{"formula": "Pd2SiGe", "sg": "Pmc21", "case": "(010) surface, 18.5 Å film", "xc": "r2SCAN", "surface energy per unit area [J m⁻²]": 1.60}
{"formula": "Mg4Se3Te", "sg": "Cm, monoclinic", "case": "(010) face, 8.6 Å film", "xc": "LDA", "valence band maximum below the vacuum level [eV]": 6.20}
{"formula": "W4FeCoB4", "sg": "C2/m", "xc": "LDA", "computed energy band gap [eV]": 0.00}
{"formula": "YSc2In2N5", "sg": "I4mm, tetragonal", "case": "(110) face, 7.0 Å film", "xc": "PET-OMat-S (machine-learned potential)", "surface energy per unit area [J m⁻²]": 0.83}
{"formula": "SnBiSbTe4", "sg": "R3m, rhombohedral", "case": "2D sheet, 1 layer", "xc": "LDA", "cleavage energy Ecl [J m⁻²]": 0.30}
{"formula": "hexagonal close-packed Mg", "xc": "r2SCAN", "electronic density of states near the Fermi level (within about 0.4 eV) [states/eV per atom]": 0.355}
{"formula": "LiF", "sg": "Fm-3m, cubic", "xc": "SevenNet-0 (machine-learned potential)", "formation energy [eV/atom]": -2.91, "lab value": "formation enthalpy -145.57 kcal/mol (298 K)"}
{"formula": "Na6CdCl8", "sg": "Fm-3m", "xc": "SevenNet-0+D3(BJ) (machine-learned potential)", "K0 [GPa]": 25}
{"formula": "Pt3Se4Te2", "sg": "P-3m1, trigonal", "xc": "PBE+D3(BJ)", "electronic density of states near the Fermi level (within about 0.4 eV) [states/eV per atom]": 0.317}
{"formula": "PdSi", "sg": "P2_13, cubic", "xc": "PBEsol+SOC", "electronic density of states near the Fermi level (within about 0.4 eV) [states/eV per atom]": 0.380}
{"formula": "beta-Si3N4", "sg": "P6_3/m, hexagonal", "case": "neutral interstitial hydrogen (H(i)), 28-atom cell, Si-rich", "xc": "r2SCAN+D3(BJ)", "remark": "doubtful: it includes the strain energy of another functional's geometry", "formation energy E_f [eV]": 4.17}
{"formula": "Fe2O3", "sg": "R-3c", "case": "Pb substituting for Fe, 1 in 16", "xc": "PBEsol", "electronic density of states near the Fermi level (within about 0.4 eV) [states/eV per atom]": 0.750, "spin polarization P close to the Fermi level [%]": -52.50, "total magnetization of the cell [μB]": 25.99, "largest atomic spin magnetic moment [μB]": 3.265}
{"formula": "wurtzite MgO", "sg": "P6_3mc, hexagonal", "case": "(10-10) face, 5.7 Å film", "xc": "MS2", "electron affinity (EA) [eV]": 2.45, "lab value": "MgO (Fm-3m): electron affinity 1 eV"}
{"formula": "HfSSe", "sg": "P3m1", "case": "sheet, 3 layers", "xc": "PBE0@PBE", "remark": "doubtful: the k-mesh, or the interpolation on it, may be too coarse", "computed energy band gap [eV]": 2.06}
{"formula": "Re2RuPtSi2", "sg": "Pmn2_1, orthorhombic", "case": "(100) face, 7.9 Å film", "xc": "PBEsol", "vacuum work function [eV]": 5.07}
{"formula": "Sr2TiRuO6", "sg": "P4/mmm, tetragonal", "case": "barium on the strontium site (Ba(Sr)), 1 in 8", "xc": "PBE", "unit cell dimension a [Å]": 5.624, "c-axis lattice parameter [Å]": 3.908, "mean distance between the dopant and its 12 nearest neighbours [Å]": 2.835, "relative variation of the volume per atom [%]": 0.840}